DFT results

RbNiF₄ [Pmmn] by DFT (r2SCAN) -> maximum atom-resolved spin moment 2.130 μ_B
Ga₂Al₂PAs₃ [Cm], +2% axial strain along [100] at fixed cross-section by DFT (r2SCAN) -> average electron effective mass 0.11 m_0
La₂PbSnO₆ [P4/mmm] by DFT (r2SCAN) -> cell parameter a 4.251 Å, unit-cell edge length c 8.493 Å, mass per unit volume 7.569 g/cc, nearest-neighbor distance averaged over all atoms 2.257 Å
GeZrO₄ [R3̄m] by DFT (PBEsol) -> E_f -2.31 eV atom⁻¹
CaSrSn2O6 [P4/mmm], at 1.5 GPa by DFT (PBEsol) (remark: doubtful) -> orientationally averaged effective hole mass (harmonic average) 0.995 m_0
Ru₄GeSi [P6̄m2] by DFT (PBEsol) -> E_f -0.05 eV atom⁻¹
TiHfO₄ [Cmmm], biaxial ε∥ = -1.6%, (001) plane by GLLB-SC -> orientationally averaged effective hole mass (harmonic average) 2.069 m_0
TaVCrC [P-3m1] by DFT (r2SCAN) -> DOS within ~0.2 eV of EF 0.613 states/eV per atom